Calculated properties

MACE-MPA-0 (machine-learned potential) gives RuRh₂Pt (space group P4mm, No. 99) a bulk modulus K of 283 GPa.

r²SCAN predicts that the (0001) face of ilmenite-type CoTiO₃ (9.2 Å thick) (remark: doubtful: it includes the strain energy of another functional's geometry) has a surface formation energy of 1.24 J m⁻².

BEEF-vdW gives the (11-20) surface of Ti2Ir3Sn2 (space group R3m) (4.4 Å film) a calculated band gap of 0.00 eV.

PET-OMAD-S (machine-learned potential) predicts that an Au_Pt center in VPtAl₂ (space group P4/mmm, No. 123) (site fraction 1/8) has an energy of substitution of 0.97 eV.

SevenNet-l3i5 (machine-learned potential) predicts that the (0001) face of TaZn₃ (space group P6₃/mmc, No. 194) (15.5 Å thick) has a surface formation energy of 1.21 J m⁻².

LDA gives the (100) face of TiGeO₄ (space group C2/m, No. 12) (14.0 Å thick) a conduction band minimum below the vacuum level of 4.52 eV.

r²SCAN gives a Se_S center (site 3 of 4) in LiMoS₂ (space group P1̄, No. 2) (site fraction 1/24) an energy of substitution of 0.56 eV.

r²SCAN predicts that the (010) face of HgZn₂S₃ (space group Fdd2, No. 43) (11.7 Å thick) has a calculated band gap of 1.88 eV.

MS-PBEl gives MgNbPt₂ (space group P4/mmm, No. 123) (remark: doubtful: it includes the strain energy of another functional's geometry) an enthalpy of formation of -0.80 eV/atom.

TM predicts that CaPd2In7 (space group I4/mmm) has a N(E) within ~0.4 eV of E_F of 0.380 states/eV per atom.

MS-PBEl gives a Cu_Ni center (6-fold site) in Ni₂AgAl₃ (space group P3m1, No. 156) (site fraction 1/8) (remark: doubtful: it includes the strain energy of another functional's geometry) an energy of substitution of 0.64 eV.

DD-PBE0 gives a Zrᵢ (q = 0) center in Ba₃ZrTi₂O₉ (space group Amm2, No. 38) (30-atom supercell) (remark: doubtful) a total spin moment per cell of 0.500 μB and a largest atomic spin magnetic moment of 0.136 μB.